crystal; symmetry; system; theory; remark; ΔH relative to FCC [meV/atom]
krypton (Kr); #166; at a pressure of 8 GPa; MS0; doubtful: it includes the strain energy of another functional's geometry; -0.12